Crystal  Symmetry  System  Functional  Result
LaScTiBiO6  Pm  at 4 GPa  GGA-PBEsol  cell length a 5.110 Å; lattice parameter b 3.470 Å; c-axis length 7.663 Å; crystal density 6.559 g/cm^3; avg. NN distance rNN 1.989 Å; minimum first-shell coordination distance d_min of O 1.795 Å
NaLiMg2F6  Amm2  at 10 GPa  GGA-PBEsol  conduction-band effective mass 0.58 mₑ